Task: estimate the r2SCAN meta-GGA result for Ti4CuN2 (10-14) in R-3m.
Answer: E_surf 2.0 J/m²

Q: What does RPBE give for Nb2RuIr3 (131) in Cmmm?
A: The RPBE ΔE_ads(*H) is -0.65 eV, the RPBE ΔE_ads(*N) is -1.10 eV and the difference in energy of adsorption (H minus N) at the GGA-RPBE level is 0.448 eV.

Task: estimate the GW (G₀W₀@r2SCAN) result for La2O2(O2) in C2/m (start: r²SCAN).
Answer: calculated energy gap 5.9 eV

Task: estimate the r2SCAN+rVV10 result for LaGeSe3 (110) in P21/c.
Answer: E_surf 0.5 J/m²